Computed values

Crystal	System	Theory	Remark	Result
3-atom Rh nucleus on low-cristobalite SiO2(101) covered with 4.9 Si-CH3 moieties per nm²	most stable structure located, not reacted with the substrate	rev-vdW-DF2	the same calculation in r2SCAN+rVV10 missed its lab check; an atom lies within the surface; rests on an intact structure that is metastable against reacting with the surface	island binding energy per atom with respect to well-separated adatoms (> 0 if bound) 0.97 eV; energy required to detach a single atom from the cluster onto the bare surface as an isolated adatom 2.02 eV
Pd2 cluster adsorbed on Si(111) with 1 ML H (H to top Si atom ratio of 1:1)	energetically lowest form found, including reactive binding to the surface	r2SCAN+rVV10	this method missed its lab check; it reacts with the surface, and a lower structure may well be missing	island binding energy per atom with respect to well-separated adatoms (> 0 if bound) 0.07 eV; per-atom atomization energy of the supported cluster, to free atoms and the bare surface 3.60 eV
Cu_6 on single-layer WS2	most stable structure located, not reacted with the substrate	r2SCAN+rVV10	this method missed its lab check	island binding energy per atom with respect to well-separated adatoms (> 0 if bound) 1.15 eV; energy required to detach a single atom from the cluster onto the bare surface as an isolated adatom 1.94 eV; per-atom energy with the bulk metal as zero 1.54 eV; per-atom atomization energy of the supported cluster, to free atoms and the bare surface 2.60 eV; E_4 + E_2 − E_N (adsorbed clusters, N the total number of atoms) 2.56 eV; E_3 + E_3 − E_N (adsorbed clusters, N the total number of atoms) 2.98 eV
Mo_6 cluster on the clean Ti-terminated TiN(111) surface	most stable structure located, not reacted with the substrate	PBEsol	the same calculation in r2SCAN+rVV10 missed its lab check; includes a change of the slab's own moment; a larger cell may hold a lower, longer shape; the program warned about an electronic state; the slab's magnetism may be an artefact	island binding energy per atom with respect to well-separated adatoms (> 0 if bound) 1.09 eV; energy required to detach a single atom from the cluster onto the bare surface as an isolated adatom 1.31 eV
2-atom Ti cluster on Ru(0001), with a full layer of H in fcc hollows	energetically lowest form found, including reactive binding to the surface	PBEsol	the same calculation in r2SCAN+rVV10 missed its lab check; it reacts with the surface, and a lower structure may well be missing	island binding energy per atom with respect to well-separated adatoms (> 0 if bound) 0.36 eV; per-atom energy with the bulk metal as zero -0.28 eV; per-atom atomization energy of the supported cluster, to free atoms and the bare surface 6.11 eV
a 2-atom Ag cluster on bare α-Al2O3(0001)	lowest form found, unreacted with the surface	rev-vdW-DF2	the same calculation in r2SCAN+rVV10 missed its lab check; the flat form isn't level	island binding energy per atom with respect to well-separated adatoms (> 0 if bound) 0.97 eV; energy required to detach a single atom from the cluster onto the bare surface as an isolated adatom 1.94 eV; per-atom energy with the bulk metal as zero 1.14 eV; per-atom atomization energy of the supported cluster, to free atoms and the bare surface 1.63 eV
cluster of 4 Sb atoms on the bare AlN(10-10) surface	most stable structure located, not reacted with the substrate	r2SCAN+rVV10	this method missed its lab check	island binding energy per atom with respect to well-separated adatoms (> 0 if bound) 0.88 eV; energy required to detach a single atom from the cluster onto the bare surface as an isolated adatom 1.40 eV; per-atom atomization energy of the supported cluster, to free atoms and the bare surface 3.18 eV; E_2 + E_2 − E_N (adsorbed clusters, N the total number of atoms) 0.65 eV
2-atom Pd nucleus on a Mo(110) substrate	most stable structure located, not reacted with the substrate	RPBE	the same calculation in r2SCAN+rVV10 missed its lab check	island binding energy per atom with respect to well-separated adatoms (> 0 if bound) 0.02 eV; energy required to detach a single atom from the cluster onto the bare surface as an isolated adatom 0.03 eV; per-atom atomization energy of the supported cluster, to free atoms and the bare surface 3.78 eV